At the B3LYP-D4/C-PCM with 12 explicit outer waters level, [Ti(SO3)(OH)2(H2O)2] dissolved in water (octahedral, singlet, ligand bound by 2 O; ligand, in any protonation state: sulfite) shows an average Ti–O(ligand) bond length of 2.098 angstrom, a mean Ti–OH bond distance of 1.788 angstrom, a mean Ti–O(water) bond distance of 2.126 angstrom, a number of hydrogen bonds donated to outer-sphere water molecules of 6 and a number of hydrogen bonds donated to the solute by outer-shell water molecules of 6.

At the B3LYP-D4/C-PCM with 12 explicit outer waters level, [TiO(H3SiO4)2(H2O)2] dissolved in water (square pyramidal, singlet, ligand bound by 2 O, protonated at O ×6; ligand, in any protonation state: silicate) shows an average Ti–O(ligand) bond length of 1.878 angstrom, an average Ti=O bond length of 1.687 angstrom, a mean Ti–O(water) bond distance of 2.107 angstrom, a number of hydrogen bonds donated to outer-sphere water molecules of 8 and a number of hydrogen bonds donated to the solute by outer-shell water molecules of 7.

According to B3LYP-D4/C-PCM with 12 explicit outer waters, [Ti(H3SiO4)(OH)3(H2O)2] dissolved in water (octahedral, singlet, ligand bound by 1 O, protonated at O ×3; ligand, in any protonation state: silicate) has an average Ti–O(ligand) bond length of 1.862 angstrom, a mean Ti–OH bond distance of 1.864 angstrom, a mean Ti–O(water) bond distance of 2.417 angstrom, a number of hydrogen bonds donated to outer-sphere water molecules of 8 and a number of hydrogen bonds donated to the solute by outer-shell water molecules of 6.